Simulation summary

At the r²SCAN level, an O atom (bonded to 2 Ga and 1 Zn; 3.87 Å from the defect) at an O vacancy (charge +2; the missing O was bonded to 1 In, 1 Ga and 2 Zn; nearest metals Ga at 2.2 Å, In at 2.4 Å, Zn at 2.7 Å, Zn at 2.9 Å and Ga at 3.3 Å) in amorphous phase of InGaZnO₄ (270 K/ps quench) (remark: such values missed their lab check; a learned potential made the glass) shows a quadrupole coupling C_Q of ¹⁷O of 4.44 MHz and a field-gradient asymmetry η of 0.33.